Calculated properties

We ran G0W0@ωB97X-D3(BJ)//ωB97X-D3(BJ) on gaseous SnMe2(OMe) (name: methoxodimethyltin) (remark: not checked against measurements) and found that its negative of the energy of occupied level 1 relative to vacuum, counted from the highest, degenerate levels grouped is 7.8 eV, its negative of the energy of occupied level 2 relative to vacuum, counted from the highest, degenerate levels grouped is 9.8 eV, its negative of the energy of occupied level 3 relative to vacuum, counted from the highest, degenerate levels grouped is 10.0 eV, its negative of the energy of occupied level 4 relative to vacuum, counted from the highest, degenerate levels grouped is 10.0 eV, its negative of the energy of occupied level 5 relative to vacuum, counted from the highest, degenerate levels grouped is 10.4 eV and its negative of the energy of occupied level 6 relative to vacuum, counted from the highest, degenerate levels grouped is 10.5 eV.

We ran HSE06 on r2SCAN geometries on an In atom (neighbours O at 2.04, 2.07, 2.08, 2.29 and 2.35 Å; nearest metal Zn at 3.09 Å; 2.56 Å from the defect) at an O vacancy (charge +2; the missing O was bonded to 2 In and 2 Zn; nearest metals In at 2.1 Å, Zn at 2.4 Å, In at 2.6 Å, Zn at 2.8 Å and Zn at 2.8 Å) in amorphous InGaZnO_x (In/Ga/Zn molar ratio 5/1/3) (remark: such values missed their lab check, which had only other elements; a learned potential made the glass; includes a lasting rearrangement of the glass) and found that its indium-115 quadrupolar coupling C_Q is 270 MHz and its asymmetry parameter of the nuclear quadrupole interaction is 0.56.

We ran one-shot HSE06 on r2SCAN+rVV10 orbitals and geometries on the 6-cation-layer free-standing (001) slab of α-PbO2-structured GeO2 (Pbcn) (indices based on a 4.3 × 5.3 × 4.8 Å unit cell, 2×1 supercell, coverage of 2 H2O per 46 Å² on each side) (remark: not checked against measurements; sensitive to the arrangement of H; the k-mesh can miss a band edge) and found that its electron affinity (EA) based on the bulk conduction band edge, averaged over the top and bottom surfaces is 4.52 eV.

We ran r2SCAN molecular dynamics on one impact of a neutral 15 eV Ar atom on initially bare Si(100), with buckled dimers (p(2×2)), after adding 10.2 Cl per nm² (incident along the normal, aimed at a point 0.1 Å from the highest atom, which is Cl, on a line that passes 0.10 Å from Cl 1.0 Å above the top and 1.68 Å from Si at the top, slab at 0 K, at the moment of the greatest force on the projectile) (remark: one trajectory, not a mean) and found that its force felt by the impacting particle is 20.5 eV/Å, its nearest-neighbour projectile–Cl separation d_NN is 1.84 angstrom, its height of the topmost host atom minus that of the projectile is -2.67 angstrom and its instantaneous projectile kinetic energy is 4.92 eV.

When the transition state of the gas-phase protolysis Rh(MeCp)(chd) + HCOOH → Rh(HCOO)(chd) + MeCpH (singlet path; MeCpH: 1-methylcyclopentadiene, chd: 1,3-cyclohexadiene) is calculated with ωB97X-D3(BJ), the H···C separation in the nascent bond is 1.43 angstrom and the forming-bond H-C Mayer BO is 0.45.

When substitutional Na on the Ga site in GaAs (charge -1, spin 1/2, about C3v symmetry, nucleus: Ga with 4 As at 2.41 to 2.47 Å, 6.71 Å from the atom with the most spin, mean of 3 alike) is calculated with r2SCAN on HSE06 geometries, the Voronoi spin population of the atom is 0.004 electrons.

We ran ωB97X-D3(BJ) on the gas-phase conversion of MoO2Br2 to MoO2(CH3CH2O)Br via protonolysis by CH3CH2OH with release of HBr and found that its activation entropy ΔS‡ at 298 K and 1 bar for the singlet pathway from isolated reactants is -170.3 J/(mol K) and its vibrational zero-point component of Δ‡H on the singlet PES referenced to the separated reactants is -11.0 kJ/mol.

We ran HSE06 ΔSCF on an O atom (bonded to 4 Hf at 2.08 to 2.29 Å; 2.5 Å from the defect's centre; 2.5 Å into the monoclinic HfO2 from the interface) at an O vacancy (charge 0; 3.4 Å into the monoclinic HfO2 from the interface) in a stack of amorphous SiO2 with a monoclinic HfO2(001) overlayer (remark: atoms' shifts narrowly missed their lab check; one small model of the interface) and found that its O 1s BE shift vs. the mean BE inside defect-free m-HfO2 is 0.56 eV.

When a pair made of substitutional Ti on the Hf site and substitutional S on the O site in monoclinic HfO2 (P21/c) (charge +1, spin 1/2, on the O site with 3 Hf at a mean 2.08 Å, about C1 symmetry, nucleus: S with 1 O at 2.27 Å, 1 Ti at 2.32 Å and 3 Hf at 2.49 to 2.87 Å, part of the defect and with the most spin) is calculated with DD-PBE0 on HSE06 geometries (remark: this charge is never the stable one; the isotropic part lacks core polarization), the A_iso(³³S) is 39.3 MHz and the ³³S axial hyperfine coupling constant b (where A∥ = a + 2b) is 52.5 MHz.

When a Hf atom (bonded to 4 Br, and to 2 N of the surface) of intact adsorbed HfBr4 on amorphous Si2N2O surface bearing 1.7 NH2, 3.4 OH and 3.4 NH nm⁻² (surface coverage 0.85 nm⁻²) is calculated with r2SCAN+rVV10 (remark: one small patch, and a learned potential made the glass; the surface is metastable, as it has a lower form), the minimum Hf–Br bond length is 2.49 angstrom, the largest bonded Hf–Br distance is 2.58 angstrom, the distance from Hf to the nearest surface N atom is 2.38 angstrom, the largest Hf(adsorbate)–N(surface) bond distance is 2.47 angstrom and the height above the topmost non-hydrogen atom of the adsorbate-free surface is 1.4 angstrom.

We ran transition-state theory on HSE06-D3(BJ)//r2SCAN+rVV10 on the etch step (*N)2(*NH)SiF + HF(g) → (*N)(*NH)SiF2 + *NH (HF breaking the Si-N back bond (to *N)) on β-Si3N4(0001) terminated with 6.0 NH2/nm² and 6.0 NH/nm² (lateral cell area of 1.50 nm²) (remark: r2SCAN+rVV10 missed its lab check on barriers) and found that its log10 r (r in s⁻¹ per free site) from the gas phase at 1 Torr, 250 °C is -5.5, its log10 r (r in s⁻¹ per free site) from the gas phase at 1 Torr, 600 °C is -2.5, its log10 k (k in s⁻¹) at 25 °C, starting from the adsorbed state is -12.6, its log10 k (k in s⁻¹) at 250 °C, starting from the adsorbed state is -2.0 and its log10 k (k in s⁻¹) at 600 °C, starting from the adsorbed state is 3.6.

We ran r2SCAN+rVV10 on the band of the O-H stretch of hydrogen-bonded OH bonded to Si (the 2nd highest in wavenumber of 3 such; one mode per cell) at the reacting site before the step O-H* + (O)2Hf(NEtMe)2* → (O)3Hf(NEtMe)* + HNEtMe (earlier: Hf(NEtMe)4 binds at O-H and loses NEtMe as HNEtMe, then the grafted group loses NEtMe as HNEtMe to another O-H) on OH-terminated amorphous SiO2 (4.1 OH nm⁻²) (lateral cell size 1.5 nm²) (remark: not checked against measurements; one small patch, and a learned potential made the glass) and found that its infrared intensity I_⊥ (per cell, field perpendicular to the surface plane) is 20 km/mol.

We ran harmonic transition-state theory on rev-vdW-DF2 on the reaction (CH3)2NNH2* → N(CH3)2* + NH2* on Rh(111) precovered with 1.3 hfac per nm² (1.57 nm² cell, hfac: hexafluoroacetylacetonate) (remark: this method missed its lab check on clean surfaces' barriers; may be too fast, as any rise to the separated fragments isn't counted) and found that its log₁₀ of the forward rate constant k_f (s⁻¹) at 200 °C is 8.7, its log₁₀ of the forward rate constant k_f (s⁻¹) at 300 °C is 9.7 and its log₁₀ of the forward rate constant k_f (s⁻¹) at 400 °C is 10.4.

We ran r2SCAN with a full core hole on an O atom (neighbours Zn at 1.95 Å (which has 4 O), Zn at 2.05 Å (5 O), In at 2.14 Å (4 O), In at 2.27 Å (6 O); 1.93 Å from the defect) at an O vacancy (charge +2; the missing O was bonded to 1 In and 3 Zn; nearest metals Zn at 2.3 Å, In at 2.3 Å, Zn at 2.6 Å, Zn at 2.7 Å and Zn at 2.7 Å) in amorphous In-Zn mixed oxide with a molar In-to-Zn ratio of 1:3 (smeared by 1 eV, energy axis anchored to the peak position measured for ZnO) (remark: not checked against measurements; a learned potential made the glass) and found that its O K-edge XAS peak cross-section (1st of 3 peaks) is 1.03 Mb, its X-ray absorption cross-section σ at the 2nd of 3 O K-edge peaks is 0.53 Mb and its photoabsorption cross-section σ at the 3rd of 3 O K-edge peaks is 0.44 Mb.

We ran rev-vdW-DF2 on the band of the skeletal bend at N bonded to two C and two Mo (mixed with the rock of CH3 bonded to N; symmetric Mo-N stretch of N bonded to two C and two Mo; one mode per cell) at the reacting site before the step NMe2* + H* → HNMe2 (earlier: HNMe2 dissociates at a bond to H) on clean Mo(110) surface (lateral cell size 1.1 nm²) (remark: not checked against measurements) and found that its infrared intensity I_⊥ (per cell, field perpendicular to the surface plane) is 0.0 km/mol.

We ran HSE06 (partly with r2SCAN force constants) + T-matrix and Boltzmann transport on substitutional La on the Be site in wurtzite BeO (charge state +1, free-carrier scattering neglected, defect concentration 1 × 10²⁰ cm⁻³, directionally averaged) (remark: the same calculation in r2SCAN missed its lab check on dopants that give free carriers; the defect's scattering is probably a little low) and found that its κ_lat at 300 K with the defect modeled as a pure force-constant perturbation is 139 W/mK.

When a pair made of substitutional vanadium on the Si site and substitutional F on the C site in 4H-SiC (4H polytype, +2 charge state, C1 symmetry) is calculated with HSE06 at r2SCAN's lattice, the minimum F-Si bond distance at the defect site is 1.873 angstrom.

When substitutional Rh in C (Fd-3m) (charge 0, spin 1/2, about C3v symmetry, nucleus: C with 4 C at 1.48 to 1.55 Å, 4.34 Å from the atom with the most spin, mean of 3 alike) is calculated with hybrid DFT (HSE06), the ¹³C hyperfine tensor eigenvalue with the smallest absolute value is 9.35 MHz, the ¹³C hyperfine tensor eigenvalue with the second-largest absolute value is 9.67 MHz, the largest-magnitude principal component of the carbon-13 HFC tensor is 14.2 MHz and the core-polarization contribution to the ¹³C isotropic hyperfine coupling constant is -0.89 MHz.

We ran ωB97M-V/SMD//B3LYP-D4 on the aqueous cleavage of the Ge-Ge bond of GeH2(GeH3)-GeH3 (a cluster model of germanium) by water (2 further explicit waters, in pure water, direct path with no adduct) (remark: this method missed its lab check) and found that its electronic energy change on forming the reactant complex from the isolated reactants is -22.1 kJ/mol, its electronic energy of the first transition state relative to the separated reactants (Ge-O forms, Ge-Ge breaks and H transfer) is 140.8 kJ/mol, its E_el(INT, bond broken, new group on the center) − E_el(separated reactants) is 124.8 kJ/mol, its E_el(TS2, 2 H transfers) − E_el(separated reactants) is 129.5 kJ/mol and its ΔE_elec of the product complex vs. separated reactants is 1.4 kJ/mol.

We ran hybrid DFT (HSE06) on C on O's site next to Nb on Zr's site in monoclinic ZrO2 (P21/c) (charge -2, spin 1/2, on the O site with 4 Zr at a mean 2.21 Å, about C1 symmetry, nucleus: O with 2 Zr at 2.03 to 2.12 Å and 1 Nb at 2.11 Å, 2.11 Å from the atom with the most spin) and found that its ¹⁷O A-tensor eigenvalue of smallest magnitude is -0.36 MHz, its ¹⁷O principal hyperfine coupling constant (middle by magnitude) is 5.41 MHz, its oxygen-17 hyperfine interaction tensor eigenvalue farthest from zero is 5.85 MHz and its core-polarization contribution to the ¹⁷O isotropic hyperfine coupling constant is -0.03 MHz.

When an O atom (bonded to 3 In and 1 Zn; 3.11 Å from the defect) at an O vacancy holding one H (charge -1; as H on metal; the missing O was bonded to 3 In; nearest metals In at 1.7 Å, In at 1.9 Å, In at 2.3 Å, Zn at 3.0 Å and In at 3.8 Å) in amorphous In-Zn mixed oxide with a molar In-to-Zn ratio of 5:1 is calculated with DFT (r2SCAN) (remark: such values missed their lab check; a learned potential made the glass; it may ionize in a larger cell; metals trap two of the electrons, and in HSE06 such forms are almost never as stable as charge +1), the oxygen-17 quadrupolar coupling C_Q is -1.00 MHz and the asymmetry parameter of the nuclear quadrupole interaction is 0.83.

We ran DFT (r2SCAN) on a pair made of substitutional N on the O site and substitutional N on the O site in ZnO (Cs-symmetric defect, net charge -1) and found that its mean bond length d_N–Zn over 4 bonds of the defect N that forms the shortest single N–Zn contact is 1.937 angstrom, its mean N–Zn distance over 4 neighbors of the defect N with the longer nearest-Zn distance is 1.934 angstrom and its total spin moment m_spin is 1 Bohr magnetons.

We ran rev-vdW-DF2 on an adlayer of NH3 on Al/Cu-terminated θ-CuAl2(101) (simulation cell of 1.41 nm² in the surface plane) and found that its work function at an adsorbate density of 5.7 nm⁻² is 2.17 eV, its q_Bader per adsorbate (average, 5.7 nm⁻²) is -0.21 e, its work function at an adsorbate density of 6.4 nm⁻² is 2.19 eV and its q_Bader per adsorbate (average, 6.4 nm⁻²) is -0.22 e.

When interstitial N in MoP (P-6m2) (most stable site, N next to 1 P and 3 Mo, host P displaced off the lattice sites, N taken from N2 gas) is calculated with r2SCAN+rVV10 on rescaled r2SCAN geometries (remark: not checked against measurements), the heat of solution without zero-point correction is 2.45 eV and the ZPE-corrected solution energy (ZPE from r2SCAN) is 2.50 eV.